First-principles data

| compound | space group | system | theory | remark | result |
|---|---|---|---|---|---|
| monoclinic Co$_3$Pd | C2/m | +0.75% biaxial strain in the (001) plane | MEAM (force field) | - | volume 12.3 Å³/atom |
| rhombohedral ordered AlAs$_{0.5}$Sb$_{0.5}$ | R3m | +2% biaxial strain in the (11-20) plane | PBE | without LO-TO splitting | ω$_{max}$(Γ) 331 cm^-1 |
| monoclinic ordered GeSe$_{0.875}$Te$_{0.125}$ | C2/m | - | PET-OMAD-S (machine-learned potential) | without LO-TO splitting | ω$_{max}$(Γ) 178 cm^-1 |
| K2NaAsCl6 | Fm-3m | at 2 GPa | r2SCAN | - | hole eff. mass (directional harmonic avg.) 2.153 m_0 |